Calculated properties

InGaZnO4 (space group P2/m), Al on Ga's site next to a vacancy of Ga, Ga and Zn ordered in rows, charge -2, spin 1/2, about Cs symmetry, nucleus: In with 6 O at 2.15 to 2.23 Å, 4.4 Å from the atom with the most spin, mean of 2 alike
functional: DD-PBE0 on HSE06 geometries
remark: the isotropic part lacks core polarization
isotropic part of the ¹¹⁵In hyperfine interaction: -10.8 MHz
¹¹⁵In anisotropic HF coupling A_aniso (A∥ = A_iso + 2A_aniso): 0.52 MHz